| formula | space group | case | functional | remark | result | measured |
|---|---|---|---|---|---|---|
| tetragonal Sr₂ZnTeO₆ | I4/m, tetragonal | - | PBE+U+D3(BJ) | doubtful | directionally averaged hole effective mass (harmonic mean) 1.840 m₀ | - |
| Ti2MoPt | Fm-3m | - | DFT-PBEsol | - | elastic stiffness c44 80.73 GPa; VRH Poisson's ratio 0.303; isotropic aggregate VP 5.639 km/s; polycrystalline shear wave velocity 2.997 km/s; elastic Debye temperature θD 404.4 K | - |
| Si2GeSn | P3m1 | - | DFT-PBE | without LO-TO splitting | top zone-centre optical mode 440 cm⁻¹ | - |
| trigonal Sn₂SeTe₃ | P3m1, trigonal | - | rVV10 | - | E_f -0.07 eV per atom | - |
| B1 lead(II) selenide | - | uniaxial strain ∥ [111]: -1% | HSE06@PBE | - | calculated VBM–CBM gap 0.66 eV | unstrained PbSe (halite, Fm-3m): band gap 0.26 eV (298 K) |
| GeSnSe₄ | - | freestanding sheet | DFT-PBEsol | without LO-TO splitting | top zone-centre optical mode 284 cm⁻¹ | - |
| Ga2AlBAs4 | Pm | +0.75% uniaxial strain along [100] | MS2 | - | calculated VBM–CBM gap 0.82 eV | - |
| Na2BaNBr | P4/mmm | +3% biaxial strain in the (110) plane, other dimensions held | PBE+D3(BJ) | - | density of states within about 0.2 eV of the Fermi energy 0.276 states/eV per atom | - |
| tetragonal Sr₂ZrSnO₆ | I4/m, tetragonal | - | DFT (LDA) | - | calculated Eg^dir 4.043 eV | - |
| tetragonal W₂CuNiAl₈ | P4/mmm, tetragonal | - | EAM (force field) | doubtful: it relaxed to a cell whose proportions differ from the given one's by over 8%; without LO-TO splitting | top zone-centre optical mode 302 cm⁻¹ | - |
| hexagonal Ti₆AlSiC₄ | P-6m2, hexagonal | (0001) biaxial strain, ε = -0.75% | vdW-DF-C09 | - | density of states within about 0.4 eV of the Fermi energy 0.310 states/eV per atom | - |
| rhombohedral CdZnSn₂O₆ | R3, rhombohedral | uniaxial strain ∥ [11-20]: -1% | PET-OMAD-S (machine-learned potential) | - | atomic volume 12.1 Å3/atom | - |